Sr₂ZnN₂ (I4/mmm, No. 139); Boltzmann equation in r2SCAN; Wigner coherence term as a fraction of the total lattice thermal conductivity at room temperature (r2SCAN, Boltzmann transport): 2.59 %; κph anisotropy ratio (max/min, 300 K, r2SCAN-BTE): 1.22; r2SCAN phonon thermal conductivity κph in the direction of poorest heat conduction at room temperature: 6.69 W/(m·K); mean relative spectral width of the phonon modes at room temperature from Boltzmann transport theory at the r²SCAN level: 2.15 %; BTE-calculated mean phonon thermal conductivity κph at room temperature using the r²SCAN functional: 7.18 W/(m·K)
Hf₄Os₅Al (P4/mmm, No. 123), (1 0 5) slab; r2SCAN; surface energy σ: 2.84 J/m²